HfSb2 (Pnnm) was studied in HISS, where its computed band gap equals 0.00 eV.

The (010) surface of MoRuGe4 (P21/m) (7.0 Å film) was studied in BEEF-vdW, where its work function equals 4.72 eV.

Ba2CaBiO6 (R-3) was studied in MACE-MPA-0 (machine-learned potential), where its volume equals 17.1 Å³ per atom.

Within DFT (PBEsol), the neutral In self-interstitial in RuIn2 (P4/mmm) (24-atom supercell, In-rich conditions) is found to have a formation energy of 1.56 eV.

Within DFT (LDA), Ca2GeTe3 (Immm) is found to have a shear modulus (Hill average) of 30.66 GPa, a Young's modulus (Hill average) of 75.92 GPa, a Poisson's ratio (Hill average) of 0.238, a longitudinal speed of sound in a polycrystal of 4.171 km/s, a transverse speed of sound in a polycrystal of 2.446 km/s and an elastic Debye temperature of 263.0 K.

KNaPtTe2 (Cmc2_1) was studied in LMBJ, where its computed widest gap near the Fermi level equals 1.422 eV and its computed gap between filled and empty levels equals 1.422 eV.

Ti2Co3Al2 (R3m) was studied in HSEsol, where its computed band gap equals 0.00 eV.

Within HISS+SOC, a (100)-oriented surface of SrTeF6 (C2/m) (8.9 Å slab) is found to have a computed smallest direct gap of 6.954 eV.

A (100)-oriented surface of TiCoGeSi (Pmn2_1) (5.7 Å slab) was studied in r2SCAN+rVV10, where its density of states within about 0.2 eV of the Fermi level equals 0.697 states/eV per atom.

Within r2SCAN+SOC, SrCuBi (R3m) is found to have a density of states within about 0.2 eV of the Fermi level of 0.141 states/eV per atom.

Within GFN1-xTB (tight binding), Sb substituting for Ti in TiS2 (titanium disulfide) (I4_1/amd) (on 1 of 8 sublattice sites) is found to have a computed widest gap near the Fermi level of 0.237 eV and a computed gap between filled and empty levels of 0.000 eV. In the lab, undoped TiS2 (C6, P-3m1) shows an optical gap of 0.7 eV (298 K, Ti1+xS2, x near 0).

Within M06-SX, Mn2RuC6N6 (P-31m) is found to have a computed widest gap near the Fermi level of 5.318 eV, a computed gap between filled and empty levels of 5.318 eV and a largest spin moment on one atom of 4.621 μB.